First-principles data

| Formula | Symmetry | System | Functional | Remark | Result | experiment |
|---|---|---|---|---|---|---|
| fully H-covered Si(110) (one terminal H per top Si) | - | Si atom (in C3H9Si; bonded to 3 C, and to Si of the surface) of the adsorbed product of the step Si-H* + SiMe3(NMe2) → Si-SiMe3* + HNMe2, coverage 0.80 per nm² | HSE06 ΔSCF on r2SCAN+rVV10 geometries | not checked against measurements; the product may have lower forms | core-level Si 2p3/2 binding-energy shift (relative to Si bonded to N and 3 C in gaseous SiMe3(NMe2)) -1.30 eV | - |
| BAs | F-43m | in shear on (111) along [-1-12], other stresses relaxed | RPBE | the same calculation in r2SCAN missed its lab check | ideal shear strength (first peak of the true stress) 26.2 GPa | - |
| layered hexagonal (held flat) Al0.75Sc0.25N with B on 8.33% of the cation sites | - | clamped to the wurtzite phase's (0001) plane at -3% biaxial strain, one quasi-random Al32Sc12B4N48 cell | r2SCAN+rVV10 | - | volume per cation site 20.02 Å³; c/a ratio 1.538; mean in-plane stress (positive if tensile) -32.3 GPa | - |
| gas-phase ion-pair formation e⁻ + SnMeCl → SnMe⁺ + Cl⁻ + e⁻ | - | - | CCSD(T)//ωB97X-D3(BJ) | not checked against measurements | thermochemical threshold energy at 0 K 7.22 eV | - |
| aqueous cleavage of the Si-Si bond of SiH(OH)-SiH2 in the ring SiH(OH)(SiH2)4 (a cluster model of amorphous silicon) by water | - | 3 further explicit waters, in pure water, direct path with no adduct | PBE0-D3(BJ)/SMD//B3LYP-D4 | this method missed its lab check | Gibbs energy of the reactant complex relative to the separated reactants (25 °C) 8.4 kJ/mol; Gibbs energy of the first transition state relative to the separated reactants (Si-O forms, Si-Si breaks and H transfer, 25 °C) 84.7 kJ/mol; Gibbs energy of the intermediate relative to the separated reactants (with the bond broken and a new group on the center, 25 °C) 61.0 kJ/mol; Gibbs energy of the second transition state relative to the separated reactants (2 H transfers, 25 °C) 62.0 kJ/mol; Gibbs energy of the product complex relative to the separated reactants (25 °C) -71.9 kJ/mol | - |
| Si3N4 on the polar faces of Al0.25Ga0.75N | - | N atom (bonded to 3 Si at 1.61 to 1.73 Å; 3.4 Å from the defect's centre; 5.6 Å into the amorphous Si3N4 from the interface at the N face (000-1) of Al0.25Ga0.75N) at an N vacancy (charge 0; spin moment 1 μB; 3.4 Å into the amorphous Si3N4 from the interface at the metal face (0001) of Al0.25Ga0.75N) in a stack | r2SCAN ΔSCF on HSE06 geometries | atoms' shifts narrowly missed their lab check; one small model of the interface; the mean of any spin-split line; includes this model's interface dipole | core-level N 1s binding-energy shift (relative to the mean line inside the Al0.25Ga0.75N without the defect) -0.11 eV | - |
| amorphous Ga2O3 | - | O atom (bonded to 3 Ga; to 4 Ga without the defect; 3.83 Å from the defect) at an O vacancy holding one H (charge +1; as H on metal; the missing O was bonded to 3 Ga; nearest metals Ga at 1.7 Å, Ga at 1.9 Å, Ga at 2.1 Å, Ga at 3.3 Å and Ga at 3.4 Å) | HSE06 on r2SCAN geometries | such values missed their lab check; a learned potential made the glass | quadrupole coupling C_Q of ¹⁷O 3.52 MHz | - |
| a-In–Ga–Zn–O with cation ratio In:Ga:Zn = 4:2:3 | - | O atom (bonded to 2 In and 1 Ga; 3.39 Å from the defect) at an O vacancy holding two H (charge +2; as one H on metal and a hydroxyl; the missing O was bonded to 3 In; nearest metals In at 2.1 Å, In at 2.5 Å, Zn at 2.8 Å, In at 2.9 Å and Zn at 3.4 Å) | LAK on r2SCAN geometries | such values missed their lab check; a learned potential made the glass | quadrupole coupling C_Q of ¹⁷O 3.40 MHz | - |
| layer of atomic O on the Si-terminated Mo3Si(110) surface | - | 4.4 O atoms/nm² | BEEF-vdW on rescaled rev-vdW-DF2 geometries | the same calculation in rev-vdW-DF2 missed its lab check on pure metals | mean adsorption energy per O atom (O taken from gaseous H2O minus H2, negative if exothermic) -0.70 eV | - |
| CH3C(O)CHCCH2 adsorbed on Mo(321) | - | - | RPBE//rev-vdW-DF2 | the same calculation in rev-vdW-DF2 missed its lab check | adsorption energy (negative if bound) -2.90 eV; formation energy (against CH4(g), H2O(g) and H2(g)) 4.86 eV | - |
| SiMe3Cl adsorbed on α-cristobalite SiO2(101) with 2.4 OSiMe3 and 2.4 OH per nm² | - | coverage 0.61 per nm², intact | r2SCAN+rVV10 | one of several forms of this termination | net Bader charge on the adsorbate 0.01 e; vacuum level shift on adsorption 0.23 eV | - |
| oxygen interstitial (O_i) in amorphous In-Zn oxide with In:Zn = 1:2 | - | at a site where it rests at charge 0 as a peroxide ion, with O bonded to Zn at 1.94 Å, In at 2.29 Å, In at 2.55 Å, and O bonded to Zn at 1.99 Å, In at 2.18 Å, Fermi level at the conduction band minimum, against ½O2 | HSE06 (relaxed in HSE06) | a learned potential made the glass; not checked against measurements, and a related check on crystals missed; one site in one model | formation energy (charge 0) 0.95 eV; formation energy (charge -2) -1.36 eV | - |
| CH4(ad) → CH3(ad) + H(ad) on β-Mo2N(001) (Mo/N-terminated) | - | - | harmonic transition-state theory on RPBE//rev-vdW-DF2 | the reactant is unbound in this method, so this means little | log10 of the forward rate constant in s⁻¹ (200 °C) 2.9; log10 of the forward rate constant in s⁻¹ (300 °C) 4.4; log10 of the forward rate constant in s⁻¹ (400 °C) 5.4 | - |
| HfSb | P213 | - | DFT-r2SCAN | - | lattice constant a 5.611 Å | a = 5.59 Å (FeSi type (B20)) |
| gas-phase dissociative electron attachment e⁻ + Re(O)Me → ReMe⁻ + O | - | - | r2SCAN-D4//ωB97X-D3(BJ) | not checked against measurements; includes a large, rough spin-orbit shift | thermochemical threshold energy at 0 K 6.38 eV | - |
| baddeleyite-type HfO2 | - | Sr substituting for Hf, net spin 1 μB at charge +1 and 0 μB at charge 0, in a metastable form at charge 0 | DD-r2SCAN | such values missed their lab check | effective phonon energy (charge +1, along the +1/0 configuration coordinate) 31 meV; relaxation energy (charge 0, from the geometry of charge +1) 1.50 eV; Huang Rhys factor (charge 0, from the geometry of charge +1) 40; effective phonon energy (charge 0, along the +1/0 configuration coordinate) 33 meV; emission width at 0 K (electron capture at charge +1) 0.60 eV | - |
| elementary step *COOH → *CO2 + *H over Sc/Si-terminated ScSi(010) (lattice parameters ordered c < a < b) | - | - | optB88-vdW//rev-vdW-DF2 | not checked against measurements; the program warned about an electronic state | reaction energy (each species adsorbed separately) -1.39 eV | - |
| non-crystalline Ga-Zn oxide of metal composition Ga:Zn = 1:2 | - | O atom (bonded to 4 Zn; 3.35 Å from the defect) at an O vacancy holding one H (charge +1; as H on metal; the missing O was bonded to 4 Zn; nearest metals Zn at 1.8 Å, Zn at 2.0 Å, Zn at 2.5 Å, Zn at 3.0 Å and Ga at 3.0 Å) | LAK on r2SCAN geometries | such values missed their lab check; a learned potential made the glass; the sign means little, as η is near 1 | quadrupole coupling C_Q of ¹⁷O 1.83 MHz | - |
| low-density a-InGaZnO4 (ρ = 5.53 g/cm³) | - | O atom (bonded to 1 In and 2 Zn at 1.84 to 2.11 Å), defect-free, quenched sample 3 | DFT-r2SCAN | such values missed their lab check; a learned potential made the glass | quadrupole coupling C_Q of ¹⁷O 4.27 MHz; field-gradient asymmetry η 0.48 | - |
| reaction HBr* + O* → OH* + Br* on W(110) | - | - | harmonic transition-state theory on RPBE//rev-vdW-DF2 | no saddle, as the path falls straight to the products | log10 of the forward rate constant in s⁻¹ (200 °C, per site at unit coverages) 12.0; log10 of the forward rate constant in s⁻¹ (300 °C, per site at unit coverages) 11.9; log10 of the forward rate constant in s⁻¹ (400 °C, per site at unit coverages) 11.9; log10 of the backward rate constant in s⁻¹ (300 °C, per site at unit coverages) 4.7 | - |
| β-Si3N4(0001) with OH at 6.0 × 10¹⁴ cm⁻² and NH at 6.0 × 10¹⁴ cm⁻² | - | ordered monolayer of the silanetriol C12H28O3Si (O-H* + R-Si(OH)3 → O-Si(OH)2R* + H2O, R = dodecyl), 2 molecules per nm², 1 per cell | optB88-vdW on rev-vdW-DF2 geometries | not checked against measurements; the silanes aren't cross-linked | reaction energy per molecule (from the uncoated surface and the gas, negative if favourable) -2.02 eV | - |
| a-In–Ga–Zn–O with cation ratio In:Ga:Zn = 1:3:6 | - | Zn atom (bonded to 3 O and 1 H; to 4 O without the defect; 1.93 Å from the defect) at an O vacancy holding one H (charge -1; as H on metal; the missing O was bonded to 2 In, 1 Ga and 1 Zn; nearest metals In at 2.0 Å, Zn at 2.0 Å, Ga at 2.5 Å, In at 2.6 Å and Zn at 3.1 Å) | DFT-r2SCAN | not checked against measurements; a learned potential made the glass; the structure isn't a minimum in HSE06; metals trap two of the electrons, and in HSE06 such forms are almost never as stable as charge +1; includes a lasting rearrangement of the glass; without the cell's charged background, about 0.2 eV higher per unit of positive charge; with the core hole its sign may differ | initial-state Zn 1s binding-energy shift (relative to its element's mean in the defect-free film) 0.28 eV; initial-state Zn 1s binding-energy shift (relative to the same atom without the defect) 0.59 eV | - |
| AlH2F* → AlH2* + F* on the Al-terminated Al3Ti(110) surface | - | - | harmonic transition-state theory on optB88-vdW//rev-vdW-DF2 | the same calculation in rev-vdW-DF2 missed its lab check on barriers | log10 of the forward rate constant in s⁻¹ (200 °C) 7.1; log10 of the forward rate constant in s⁻¹ (300 °C) 8.2; log10 of the forward rate constant in s⁻¹ (400 °C) 8.9; log10 of the backward rate constant in s⁻¹ (300 °C, per site at unit coverages) 11.5; log10 of the reaction probability per collision from the gas (300 °C) 0.0 | - |
| Cu | Fm-3m | W_Cu–S_Cu defect pair, 108-site supercell, 2.38 Å apart, on lattice sites 2.53 Å apart, sharing 4 host neighbours | RPBE on rescaled r2SCAN geometries | the same calculation in r2SCAN missed its lab check on indium's pairs in Cu and Ag; the interaction reaches far, so further shells and periodic images may matter | binding energy (positive if they attract) 0.263 eV | - |
| F-doped ZnO (P63mc, 6.25% of O sites substituted, 2.6×10²¹ cm⁻³) | - | periodic array of neutral dopants, at the undoped r2SCAN lattice, no spin-orbit coupling | TASK on r2SCAN geometries | not checked against measurements | Fermi level above the conduction band edge (undoped host with as many electrons in jellium) 1.741 eV | - |
| an O vacancy in amorphous In-Ga-Zn oxide (In:Ga:Zn = 1:3:2) | - | Fermi level at the conduction band minimum, against ½O2 | HISS | a learned potential made the glass; not checked against measurements | standard deviation over samples of the lowest formation energy plus long-range migration barrier (charge +2) 0.16 eV | - |
| the gas-phase dissociation Zn(NEt2) → Zn + NEt2 | - | - | r2SCAN-D4//ωB97X-D3(BJ) | not checked against measurements | bond dissociation energy at 0 K 0.51 eV | - |
| 4H-SiC | P63mc | B on Si's site, 4H polytype, hexagonal (h) Si site, charge -1, no free-carrier scattering, 1e20 defects/cm³, 300 K, relaxation-time approximation | HSE06 (partly with r2SCAN force constants) + T-matrix and Boltzmann transport | the same calculation in r2SCAN missed its lab check on dopants that give free carriers; the defect's scattering is probably a little low | phonon frequency (below which 50% of the heat is carried) 4.4 THz; phonon mean free path (below which 50% of the heat is carried) 1100 nm | - |
| InAs | F-43m | silicon replacing indium at the intrinsic stacking fault on the (111) plane, charge +1 | HSE06 on r2SCAN geometries (VASP) | not checked against measurements; uncertain by about 0.005 eV from the potential step across the fault | segregation energy (on the site nearest the fault plane, negative if bound, from the side of the polar fault on which the guest's energy is lower) 0.023 eV; segregation energy (on the lowest site near the fault, negative if bound, from the side of the polar fault on which the guest's energy is lower) -0.008 eV | - |
| aluminum (110) surface, bare before adsorption, with 13.3 × 10¹⁴ S atoms/cm² adsorbed | - | 0.90 nm² cell | RPBE//r2SCAN+rVV10 | a rebuilt layer, which a real surface needn't reach; r2SCAN+rVV10 missed its lab check on level shifts | work function 4.50 eV; change in work function from the unmodified surface 0.47 eV | - |
| aqueous reaction H2O + [BF2(OH)(OSiH3)]⁻ → [BF2(OH)2]⁻ + SiH3(OH) | - | undissociated molecules at 1 mol/L in pure water, no explicit solvent | LC-ωPBE-D3(BJ)/SMD//B3LYP-D4 | checked against only a few measurements | Gibbs energy of reaction at 25 °C 4.6 kJ/mol | - |
| a shorted capacitor of wurtzite Al0.67Sc0.33N (0001) between Ti-ended TiN(111) electrodes | - | 8 cation planes thick, ordered alloy with zigzag chains of the rarer cation, at -2% biaxial strain, rock-salt TiN strained to fit the film, abrupt single-domain model, planes counted from the interface that the polarization points away from | r2SCAN+rVV10 | not checked against measurements; the electrode is strained by up to 7.5% | density of states at the Fermi level in cation plane 7 0.0062 per eV per cation; density of states at the Fermi level in cation plane 8 0.021 per eV per cation | - |